We ran LDA on GePdPtSi [Cm, #8] and found that its DOS within ~0.4 eV of E_F is 0.265 states/eV per atom and its formation energy referenced to the Cm phases of Pd₂GeSi and Pt₂GeSi is -14.97 meV per atom.
When a neutral V_Nb center in C₄Nb₃Ta [Pm3̄m, #221] (simulation box of 32 atoms) is calculated with r²SCAN, the DOS within ~0.4 eV of E_F is 0.326 states/eV per atom.
When a Mn_Mo center in MoO₂V [P3̄m1, #164] (x_Mn = 25%) is calculated with r2SCAN+rVV10 (remark: doubtful), the DOS within ~0.4 eV of E_F is 0.401 states/eV per atom, the spin polarization P close to the Fermi level is 8.31 %, the total spin moment m_s of the cell is 0.101 μB and the highest spin moment of any atom is 3.978 μB.
When HfN₆Ti₄Zr [C2/m, #12] is calculated with r²SCAN, the DOS within ~0.4 eV of E_F is 0.376 states/eV per atom.
When C₂GePb₃ [P3m1, #156] is calculated with GGA-PBE, the DOS within ~0.4 eV of E_F is 0.258 states/eV per atom.
We ran PBE+D3(BJ) on F substituting for O (site 3 of 4) in a sheet of CuGaO2 (6.25% F) and found that its DOS within ~0.4 eV of E_F is 0.242 states/eV per atom.
When a Nb_Ta center in MoSe₃TaTe [P3m1, #156] (1 in every 4 substituted) is calculated with vdW-DF2 (remark: doubtful: the cells may differ in a second way, such as a distortion that only some of them made, so their differences needn't come from the stated change), the DOS within ~0.4 eV of E_F is 0.402 states/eV per atom.
When a neutral V_S center (next to 2 Hf and 1 Zr) in HfS₂Te₂Zr [Pm, #6] (simulation box of 24 atoms) is calculated with rev-vdW-DF2, the DOS within ~0.4 eV of E_F is 0.430 states/eV per atom.